Computed values

r2SCAN with semicore states run on a-InGaZnO4 model prepared by cooling at 270 K/ps, Zn atom (bonded to 4 O at 1.89 to 2.12 Å), defect-free, quenched sample 1 (remark: such values missed their lab check; a learned potential made the glass) finished: quadrupole coupling C_Q of ⁶⁷Zn = 25.3 MHz
hybrid DFT (HSE06) run on an O vacancy with added H near the interface of SiO2 on the polar faces of 4H-SiC, 0.9 Å into the amorphous SiO2 from interface 1, the Si face, (0001), of 4H-SiC against SiO2 (remark: one site in one model; the passivant doesn't stay bonded at the defect; not checked against measurements) finished: binding energy (positive if bound) relative to a free H atom (charge +2 before and after) = 1.56 eV, binding energy (positive if bound) relative to a free H atom (charge 0 before and after) = 2.08 eV, binding energy (positive if bound) relative to a free H atom (Fermi level at the CBM of 4H-SiC) = 2.65 eV
r2SCAN+rVV10 run on bare Ge(100), with buckled dimers (p(2×2)), C atom (bonded to 3 H and C) of intact adsorbed acetic acid, coverage 0.78 per nm² finished: bond length C-H = 1.09 Å, bond length C-C = 1.49 Å, height above the adsorbate-free surface's top heavy atom = 3.4 Å
PBEsol ΔSCF on r2SCAN+rVV10 geometries run on Ru(0001) with a quarter monolayer of atomic oxygen adsorbed at hcp hollows in a (2×2) arrangement, C atom (bonded to 3 H and C; C-C 1.53 Å) of intact adsorbed SiMe3(NEt2), coverage 0.99 per nm² (remark: its lab check passed, but had no case like this) finished: core-level C 1s binding energy (from the Fermi level, calibrated to one measured line) = 284.16 eV